First-principles data

Calculations on LaO2 (Immm) with PBEsol yield a formation enthalpy of -2.89 eV/atom. With HSE06, we obtain for the (110) surface plane of half-Heusler YbPtSb (slab thickness = 9.2 Å) a computed band gap Eg of 0.00 eV. Calculations on Sr2CaO3 (P-3m1) with PBEsol yield a formation enthalpy of -2.87 eV/atom. With PBEsol, we obtain for the Se_Ga defect in hexagonal YGaO3 (P6_3cm) (1 out of 6) a total spin moment ms of the cell of 1 μ_B. Calculations on the (11-20) surface of Nb2CuC (P63/mmc) (4.7 Å film) with N12 (remark: doubtful: it includes the strain energy of another functional's geometry) yield a γ_surf of 2.60 J/m2. With HSE06, we obtain for KAgReCl6 (P312) a maximum spin magnetic moment on a single atom of 2.602 μ_B. With PBEsol, we obtain for Mo substituting for Bi (site 2 of 2) in rhombohedral BaBiO3 (R-3) (1 in 6) a mean density of states in a window of roughly ±0.4 eV centred on EF of 0.126 states/eV per atom. With r²SCAN, we obtain for the (110) surface of Sr2Ta2O7 (C2/m) (5.6 Å film) a γ_surf of 0.70 J/m2. Calculations on the (10-10) surface plane of MnAl5 (P-62m) (slab thickness = 4.0 Å) with HSE12s (remark: doubtful: it includes the strain energy of another functional's geometry) yield a γ_surf of 0.03 J/m2. With r²SCAN, we obtain for a neutral Al vacancy (site 1 of 4) in Ti2TaRuAl4 (Pmm2) (32-atom cell) a mean density of states in a window of roughly ±0.4 eV centred on EF of 0.645 states/eV per atom. Calculations on the Ta_Sc defect in ScNi2P2 (P-3m1) (1 out of 6) with HSE06 yield a mean density of states in a window of roughly ±0.4 eV centred on EF of 0.501 states/eV per atom. With mBEEF, we obtain for Ta5Nb3Si6 (Amm2) (remark: doubtful: it includes the strain energy of another functional's geometry) a formation enthalpy of -0.26 eV/atom.